With r²SCAN, we obtain for the (101) surface of Cu2InAlS4 (space group I-4) a surface energy σ of 0.54 J/m^2.